First-principles data

r²SCAN+rVV10 shifted to the HSE06 gap gives Tl6OSe2 (No. 12) a RI at 589 nm (along b) of 3.90, a refractive index for 589 nm light polarised at an angle of 31° to the a-axis of 4.32 and a RI at 589 nm (42° from the c axis) of 4.86.
r²SCAN+rVV10 predicts that SnCu2SrSe4 (No. 23) has an electron band mass of 0.47 mₑ.
DFT-r2SCAN gives Pu3MnLi4Se8 (No. 166) a local magnetic moment on Mn of 4.46 μ_B and a local magnetic moment on Pu of 4.63 μ_B.
r²SCAN+rVV10 gives PtMn3S8 (No. 166) a number of electrons in occupied 3d states per Mn atom of 5.2, an occupied Mn 3d band centre relative to the VBM of -3.41 eV, a number of electrons in occupied 5d states per Pt atom of 8.1, an occupied Pt 5d band centre relative to the VBM of -4.24 eV, a number of electrons in occupied 3p states per S atom of 4.5 and an occupied S 3p band centre relative to the VBM of -3.10 eV.
DFT-r2SCAN predicts that Zn6AgCu (No. 187) has an average imaginary part of the interband relative permittivity (800–2500 nm) of 6.2.
DFT-r2SCAN gives Nb3C2As (No. 194) an atomic volume of 13.3 Å³ per atom.
DFT-r2SCAN predicts that TaEuBa2O6 (No. 148) has a magnetization M of 0.60 μB/atom.
DFT-r2SCAN predicts that Ni7Mn3Ge2 (No. 139) has a maximum ρλ over the transport axes of 23.4 ×10⁻¹⁶ Ω m² and a spin polarization P of the electric current of 89 %.